DFT results

Q: What does PBEsol give for monoclinic ZrTi₂WN₄ in P2/m?
A: The average distance from the W site to its 6 nearest neighbors is 2.190 angstrom.

Task: estimate the PET-OMAD-S (machine-learned potential) result for orthorhombic VTi₃Si₂Ge₂ in Pmmm (at 4 gigapascals).
Answer: wavenumber of the lowest-lying optical phonon at the Brillouin zone centre (negative if imaginary) -47.21 cm^-1